{"formula": "PdPtBr6", "sg": "P-31m", "xc": "HSE", "computed least direct gap [eV]": 1.87}
{"formula": "C22H14BrN3", "sg": "Cc", "xc": "HSE", "computed least direct gap [eV]": 3.17, "computed band gap with spin-orbit coupling [eV]": 3.16}
{"formula": "thulium yttrium silver telluride (TmYAg2Te4)", "sg": "Cmm2", "xc": "HSE", "remark": "4f levels left out", "computed least direct gap [eV]": 1.44, "computed band gap with spin-orbit coupling [eV]": 1.37, "computed least direct gap with spin-orbit coupling [eV]": 1.39}
{"formula": "potassium sodium plutonium selenide (K3NaPu2Se6)", "sg": "C2/m", "xc": "HSE", "computed least direct gap [eV]": 1.42}
{"formula": "AsTeSe", "sg": "C2/m", "xc": "HSE", "computed least direct gap [eV]": 0.65, "computed band gap with spin-orbit coupling [eV]": 0.42, "computed least direct gap with spin-orbit coupling [eV]": 0.42}
{"formula": "KSnO2", "sg": "P-1", "xc": "HSE", "computed least direct gap [eV]": 3.82, "computed band gap with spin-orbit coupling [eV]": 3.61, "computed least direct gap with spin-orbit coupling [eV]": 3.82}
{"formula": "KTl(CN)4", "sg": "I41/a", "xc": "HSE", "computed least direct gap [eV]": 7.27, "computed band gap with spin-orbit coupling [eV]": 7.15, "computed least direct gap with spin-orbit coupling [eV]": 7.28}
{"formula": "rubidium barium tin oxide (Rb2BaSnO4)", "sg": "I-4", "xc": "HSE", "computed least direct gap [eV]": 4.05, "computed band gap with spin-orbit coupling [eV]": 3.92, "computed least direct gap with spin-orbit coupling [eV]": 4.02}
{"formula": "cesium silver lead fluoride (Cs2Ag2PbF6)", "sg": "C2/m", "xc": "HSE", "computed least direct gap [eV]": 4.42, "computed band gap with spin-orbit coupling [eV]": 4.16, "computed least direct gap with spin-orbit coupling [eV]": 4.30}
{"formula": "neptunium chloride (NpCl3)", "sg": "Cmcm", "xc": "HSE", "computed least direct gap [eV]": 3.44}
{"formula": "Cu2CdGeTeS3", "sg": "Cm", "xc": "HSE", "computed least direct gap [eV]": 1.21, "computed band gap with spin-orbit coupling [eV]": 1.16, "computed least direct gap with spin-orbit coupling [eV]": 1.16}
{"formula": "Rb3NpSb3Se8", "sg": "R-3m", "xc": "HSE", "computed least direct gap [eV]": 1.52}